bare Co(0001), surface Co atom (bonded to H and 9 Co, and to Si of the adsorbate; 0.1 Å above the adsorbate-free surface's top heavy atom) beside reacted SiHMe3 (split into C3H9Si (on Co) and H (on Co)), coverage 1.19 per nm² by PBEsol ΔSCF on r2SCAN+rVV10 geometries (remark: its lab check passed, but had no case like this; its calibration, in a metal, may not carry over; other products may be lower; about the mean of a spin-split line) => core-level Co 2p3/2 binding energy (from the Fermi level, calibrated to one measured line) 778.15 eV
(113) twin boundary of C54 TiSi2 with an interstitial N atom, area per solute 0.72 nm², axis convention a < b < c by r²SCAN (remark: not checked against measurements; the fracture surfaces are metastable) => Rice-Wang change in the work of separation per solute atom (negative if embrittling) (solute left where the cleavage finds it) 0.79 eV, change in the work of separation per area (solute left where the cleavage finds it) 0.18 J/m², free-surface segregation energy from an interstitial site in bulk TiSi2 (negative if bound) (solute left where the cleavage finds it) -1.05 eV
fluorite CaF2, H–vacancy complex (H_{i}–V_{F}), charge 0, atom: F with 4 Ca at 2.35 to 2.36 Å, 2.7 Å from the defect by PBEsol ΔSCF on r2SCAN geometries (remark: such values missed their lab check, which had only other elements; the H fills the vacancy) => core-level F 1s binding-energy shift (relative to the perfect crystal) -0.03 eV
amorphous In-Ga-O with In:Ga = 1:5, O atom (bonded to 3 Ga; 3.45 Å from the defect) at interstitial H (charge -1; as H on metal; nearest metals Ga at 1.6 Å, Ga at 2.6 Å, Ga at 3.1 Å, Ga at 3.2 Å and Ga at 3.3 Å) by HSE06 on r2SCAN geometries (remark: such values missed their lab check; a learned potential made the glass; usually not the lowest form at this charge) => quadrupole coupling C_Q of ¹⁷O 5.52 MHz
Ni2Si (space group Pnma), O bound to the Si vacancy by RPBE on rescaled r2SCAN geometries (remark: not checked against measurements) => log10 of the vacancies per host atom needed to trap half of the O (100 °C) -9.1, log10 of the vacancies per host atom needed to trap half of the O (400 °C) -5.2, log10 of the vacancies per host atom needed to trap half of the O (800 °C) -3.4
α-cristobalite SiO2(101) with 4.9 single silanols per nm², Cl atom (in Cl4W; bonded to W; Cl-W 2.25 Å; one of 2 alike) of the adsorbed product of the step O-H* + WCl5 → O-WCl4* + HCl, coverage 0.61 per nm² by HSE06 ΔSCF on r2SCAN+rVV10 geometries (remark: its lab check passed, but had no case like this; the product may have lower forms; less sure, as electrons probably drifted into a level that the hole pulls down) => core-level Cl 2p3/2 binding energy (from the vacuum level of the adsorbate-free surface, calibrated to one measured line) 205.69 eV
hydroxylated monoclinic HfO2(-111) slab carrying 2.3 bridging and 2.3 terminal OH groups per square nanometer, band of the antisymmetric C-H stretch of CH3 bonded to Si (mixed with the antisymmetric C-H stretch of CH3 bonded to N; 5 modes per cell) at the reacting site after the step O-H* + SiMe2(NMe2)2 → O-SiMe2(NMe2)* + HNMe2, 1.3 nm² supercell by rev-vdW-DF2 (remark: such values missed their lab check in r2SCAN+rVV10; the product may have lower forms) => harmonic wavenumber (intensity-weighted mean) 3002 cm-1
a shorted capacitor of wurtzite Al0.67Sc0.33N (0001) between Ti-ended TiN(111) electrodes, 8 cation planes thick, ordered alloy with zigzag chains of the rarer cation, rock-salt TiN strained to fit the film, abrupt single-domain model, with 1/3 N removed for each outermost cation at its top interface, polarized toward the top interface, at the interface that the polarization points toward by r2SCAN+rVV10 (remark: not checked against measurements; the electrode is strained by up to 5.6%) => areal density of contacts from the film's Sc to the electrode's Ti 21.7 per nm², shortest length of contacts from the film's Sc to the electrode's Ti 2.75 Å, mean length of contacts from the film's Sc to the electrode's Ti 3.64 Å, areal density of contacts from the film's Al to the electrode's Ti 21.7 per nm², shortest length of contacts from the film's Al to the electrode's Ti 2.91 Å, mean length of contacts from the film's Al to the electrode's Ti 2.93 Å
Al(C2H5)2(dmap) adsorbed on Al/Ni-terminated NiAl(110), dmap: 1-dimethylamino-2-propoxide by detailed balance with unit sticking on optB88-vdW//rev-vdW-DF2 (remark: the same calculation in rev-vdW-DF2 missed its lab check on binding energies) => log10 of the desorption rate constant in s⁻¹ (200 °C) 0.0, log10 of the desorption rate constant in s⁻¹ (300 °C) 3.3, log10 of the desorption rate constant in s⁻¹ (400 °C) 5.6
amorphous In-Zn oxide (In:Zn = 2:1), O atom (bonded to 3 In and 1 Zn; 2.73 Å from the defect) at an O vacancy holding one H (charge +1; as H on metal; the missing O was bonded to 3 In and 1 Zn; nearest metals Zn at 1.8 Å, In at 2.1 Å, In at 2.3 Å, In at 2.6 Å and In at 3.4 Å) by HSE06 on r2SCAN geometries (remark: such values missed their lab check; a learned potential made the glass) => quadrupole coupling C_Q of ¹⁷O -1.58 MHz
a 3-atom W cluster on TiN(111), with a full layer of O in the places of the next N, and H on one O in three, unreacted with the surface by r2SCAN+rVV10 (remark: this method missed its lab check; rests on an intact structure that is metastable against reacting with the surface; an idealized termination; the flat form isn't level) => energy of the heaped or upright form less the flat-lying form -0.01 eV
CH3C(O)CHCCH2 adsorbed on Si-terminated NiSi2(111) by r2SCAN+rVV10//rev-vdW-DF2 (remark: the same calculation in rev-vdW-DF2 missed its lab check on binding energies) => harmonic free energy of adsorption at 10 Pa (200 °C) -1.59 eV, harmonic free energy of adsorption at 10 Pa (300 °C) -1.26 eV, harmonic free energy of adsorption at 10 Pa (400 °C) -0.94 eV
zinc-blende AlAs (space group F-43m), interstitial H, with the pure elements as reservoirs by rev-vdW-DF2 with HSE06 band edges (remark: not checked against measurements) => formation energy with Fermi level in mid gap 1.25 eV, most stable charge with Fermi level in mid gap -1 e
amorphous InGaZnO4 of low density (4.75 g/cm³), Zn atom (neighbours O at 1.98, 2.00, 2.02 and 2.02 Å; nearest metal Zn at 2.78 Å; 5.06 Å from the defect) at an O vacancy (charge +1; the missing O was bonded to 1 In, 1 Ga and 1 Zn; nearest metals In at 1.8 Å, Zn at 2.0 Å, Ga at 2.8 Å, In at 3.6 Å and Zn at 4.0 Å) by LAK on r2SCAN geometries (remark: a learned potential made the glass; this form is never the stable one in HSE06) => net s spin on the atom (in its PAW sphere) 0.001 electrons, net p spin on the atom (in its PAW sphere) 0.002 electrons, net d spin on the atom (in its PAW sphere) 0.004 electrons
WSi2, (2 1 -1) surface, C11b structure, unreconstructed, vicinal to (110), second lowest-energy edge termination in PBEsol at midway chemical potentials, whose least coordinated atom is Si with 5 neighbours, with 1 more Si atom per period than the crystal and its terraces would have by r2SCAN+rVV10 on rescaled PBEsol geometries (remark: not checked against measurements) => surface energy (chemical potentials midway between the pure elements' limits) 2.87 J/m²
free pair of neutral oxygen and platinum atoms, lowest state identified, atoms colliding head-on, vs. initial relative kinetic energy by scalar-relativistic CCSD(T) (remark: not checked against measurements) => distance of closest approach (at 300 eV) 0.689 Å, distance of closest approach (at 1000 eV) 0.4899 Å, distance of closest approach (at 3000 eV) 0.3316 Å